Calculated properties

| crystal | symmetry | method | result |
|---|---|---|---|
| SnGa3In12 | Pmmm | r²SCAN | shortest In–Ga bond length 3.09 Å; shortest In–In bond length 3.12 Å; shortest In–Sn bond length 3.28 Å |
| Pd2HfLi2 | I4/mmm | r²SCAN | imaginary dielectric function ε_2 (interband only) at 0.5 eV 28; imaginary dielectric function ε_2 (interband only) at 0.75 eV 29; imaginary dielectric function ε_2 (interband only) at 1 eV 31; imaginary dielectric function ε_2 (interband only) at 1.25 eV 22; imaginary dielectric function ε_2 (interband only) at 1.5 eV 14; imaginary dielectric function ε_2 (interband only) at 2 eV 11 |